Simulation summary

According to MACE-MPA-0 (machine-learned potential), YNiGa2Al4 intermetallic [P4/mmm, tetragonal] has a lowest Γ-point phonon frequency excluding acoustic modes (imaginary reported as negative) of 18.18 cm-1.
At the PET-OMat-S (machine-learned potential) level, In6NP5 [Pmm2, orthorhombic] (remark: without LO-TO splitting) shows a maximum zone-center phonon frequency (no LO-TO splitting) of 467 cm-1.
At the r2SCAN level, MnCo2Sn3 [Cmmm] (+2% biaxial strain in the (100) plane, other dimensions held) (remark: doubtful: the cells may be in different spin or electronic states, so their differences needn't come from the stated change) shows a lowest Γ-point phonon frequency excluding acoustic modes (imaginary reported as negative) of 86.99 cm-1.
At the PBEsol level, Al2In2NP3 [Pmm2, orthorhombic] (+1.5% uniaxial strain along [010]) shows a lowest Γ-point phonon frequency excluding acoustic modes (imaginary reported as negative) of 67.64 cm-1.
At the r²SCAN+D3(BJ)-ATM level, SnGe2N4 [Imma, orthorhombic] (+0.5% biaxial strain in the (010) plane) shows a calculated direct band gap of 1.172 eV.
According to PBEsol, copper silicide (CuSi2) [P4/mmm, tetragonal] has an E_f of 0.18 eV atom⁻¹.
At the r2SCAN level, AgCo4Sn intermetallic [F-43m, cubic] shows a net spin moment of 1.27 μB per atom.
According to r2SCAN, Cr3N2 [R-3m] (-0.8% uniaxial strain along [1-100]) (remark: without LO-TO splitting) has a maximum zone-center phonon frequency (no LO-TO splitting) of 635 cm-1.
According to vdW-DF-cx, CaLaPd2As2 [P-3m1] has a lowest Γ-point phonon frequency excluding acoustic modes (imaginary reported as negative) of 59.85 cm-1.
At the HLE17 level, Ga2B6N5P3 [P3m1, trigonal] shows an electron effective mass m* of 0.45 m_0.
According to HSE12, Ge2Sn4Se5Te [P3m1, trigonal] has a calculated direct band gap of 0.616 eV.
At the PBEsol level, cadmium zinc sulfide (CdZn3S4) [Amm2, orthorhombic] (-1.6% biaxial strain in the (001) plane) (remark: without LO-TO splitting) shows a maximum zone-center phonon frequency (no LO-TO splitting) of 337 cm-1.
At the PBEsol level, PtCaSiGe2 [I4mm, tetragonal] (-1.2% biaxial strain in the (110) plane) shows a calculated band-gap energy of 0.00 eV.
At the mBEEF level, Ga5P4Sb [Imm2, orthorhombic] (+1% biaxial strain in the (100) plane) shows a V/N of 22.2 Å^3/atom.
According to r²SCAN-L, Mo2IrRh intermetallic [P4/mmm, tetragonal] (+2.4% biaxial strain in the (001) plane) has a density of states N(E) averaged over approximately EF ± 0.2 eV of 0.548 states/eV per atom, a ⟨vF⟩ of 6.538 10⁵ m/s, an energy relative to the unstrained structure of 24.06 meV atom⁻¹ and a mean in-plane stress (negative in compression) of 11.23 GPa.
According to HSE06, cobalt hafnium niobium silicide (Co4HfNbSi4) [Cmmm, orthorhombic] has a lowest Γ-point phonon frequency excluding acoustic modes (imaginary reported as negative) of 124.2 cm-1.